N penetration TS at Al3Sc(111) (Al/Sc-terminated), 1.1 nitrogen atoms nm⁻², on the path linking the energetically preferred surface and subsurface (to 2.15 Å depth) positions by rev-vdW-DF2 -> max. host atom displacement 0.22 angstrom, host-lattice strain energy 0.31 eV
the gas-phase reaction Sn(NEt2)4 + H2S → Sn(NEt2)3(SH) + HNEt2 by ωB97M-V//PBE0-D3(BJ) (remark: not checked against measurements; the reactants first form a complex; the barrier from the reactants' complex may be much higher) -> ΔH^‡ at 298 K for one step, referenced to isolated reactants -0.7 kJ mol⁻¹, Gibbs free energy of activation at 298 K and 1 bar (one step, relative to separated reactants) 47 kJ mol⁻¹, Gibbs free energy of activation at 500 K and 1 bar (one step, relative to separated reactants) 80 kJ mol⁻¹, Gibbs free energy of activation at 700 K and 1 bar (one step, relative to separated reactants) 112 kJ mol⁻¹
the gas-phase dissociative electron attachment e⁻ + AlMeF2 → AlF2 + CH3⁻ by B2GP-PLYP-D3(BJ)//ωB97X-D3(BJ) (remark: not checked against measurements) -> E_th (thermochemical, 0 K) 3.60 eV
amorphous In-Ga-Zn-O (In:Ga:Zn = 5:1:3), O atom (neighbours Ga at 1.86 Å (which has 4 O), In at 2.10 Å (5 O), In at 2.27 Å (6 O); 2.73 Å from the defect) at an O vacancy (charge +2; the missing O was bonded to 1 In, 1 Ga and 2 Zn; nearest metals Zn at 2.0 Å, Zn at 2.3 Å, In at 2.6 Å, Ga at 2.9 Å and Ga at 3.2 Å) by DFT (r2SCAN) (remark: such values missed their lab check; a learned potential made the glass; includes a lasting rearrangement of the glass) -> ¹⁷O C_Q -5.75 MHz, quadrupolar asymmetry parameter η_Q 0.80
4H-silicon carbide, O-on-C substitution next to a B-on-C substitution, 4H polytype, charge 0, spin 1/2, on the hexagonal site of C and the quasi-cubic site of C, about Cs symmetry, nucleus: C with 4 Si at 1.87 to 1.88 Å, 1.87 Å from the atom with the most spin by r2SCAN on HSE06 geometries (remark: in a test radical the isotropic part was over 25% off the all-electron value) -> ¹³C isotropic hyperfine parameter a_iso 10.3 MHz, ¹³C anisotropic hyperfine parameter b (A∥ = a + 2b) 3.52 MHz
α-cristobalite SiO2(101) with 4.9 single silanols per nm², reaction O-Si(nPr)Cl2* + H2O → O-SiCl2(OH)* + C3H8 (co-reactant's ligand exchange; following O-H* + Si(nPr)Cl3 → O-Si(nPr)Cl2* + HCl; the grafted Si is bonded to one O of the surface), 1.63 nm² cell by r2SCAN+rVV10 -> q_B(reacting Si, TS) 3.14 e, q_B(reacting C, TS) -0.65 e, q_B(reacting O, TS) -1.40 e, q_B(reacting H, TS) 0.50 e
ruthenium (Ru) in P63/mmc, (0001) cleavage through a layer of substitutional Ca on Ru sites, 3.95 Ca atoms/nm² (1 per 4 primitive surface cells), charge-neutral supercell, cleaved between atomic layers 2.13 Å apart by RPBE on rescaled r2SCAN geometries (remark: not checked against measurements) -> ideal work of separation to form two relaxed surfaces 2.75 J/m2
4H-SiC (P63mc) with In on 6.25% of the C sites (3.0×10²¹ cm⁻³), periodic array of neutral dopants, site beside 4 Si (hexagonal), at the undoped r2SCAN lattice, site symmetry 3m, no spin-orbit coupling by LAK on r2SCAN geometries (remark: not checked against measurements; another form is close in energy, and other methods may prefer it) -> computed mean energy of the third-lowest majority-spin impurity band in the gap (above the valence band edge) 2.62 eV, computed bottom of the third-lowest majority-spin impurity band in the gap (above the valence band edge) 2.14 eV, computed top of the third-lowest majority-spin impurity band in the gap (above the valence band edge) 3.39 eV, filling of the third-lowest majority-spin impurity band in the gap 60 %, share on In of the third-lowest majority-spin impurity band in the gap 31 %, share on In's neighbors of the third-lowest majority-spin impurity band in the gap 27 %
reaction ScCl3(CO)(g) + e⁻ → ScCl2(CO)⁻(g) + Cl(g) by r2SCAN-D4//ωB97X-D3(BJ) (remark: not checked against measurements; a ground state's spin is unsure) -> E_th (thermochemical, 0 K) 3.11 eV
amorphous In-Ga-Zn oxide (In:Ga:Zn = 2:2:1), O atom (bonded to 3 In and 1 Ga; 3.79 Å from the defect) at interstitial H (charge -1; as H on metal; nearest metals In at 1.8 Å, In at 1.9 Å, Ga at 2.7 Å, Ga at 3.2 Å and In at 3.4 Å) by HSE06 on r2SCAN geometries (remark: such values missed their lab check; a learned potential made the glass; usually not the lowest form at this charge) -> ¹⁷O C_Q -3.38 MHz
isolated GaN(100) slab of 8 cation planes built from the B1 (Fm-3m) phase, without adsorbed species by r2SCAN+rVV10 (remark: not checked against measurements) -> ECN of cation layer 1 from each surface, averaged over the two sides 5.0, ECN of cation layer 2 from each surface, averaged over the two sides 6.0, ECN of cation layer 3 from each surface, averaged over the two sides 6.0, ECN of cation layer 4 from each surface, averaged over the two sides 6.0
gaseous RhF2(OH)⁺, doublet, cation of: difluoro(hydroxo)rhodium by ωB97X-D3(BJ) (remark: a ground state's spin is unsure) -> Rh(center)–F(ligand) distance 1.773 angstrom, Rh–O distance 1.753 angstrom, F–Rh–F valence angle 123 °, smallest F–Rh–O valence angle 118 °, θ_max(F–Rh–O) 119 °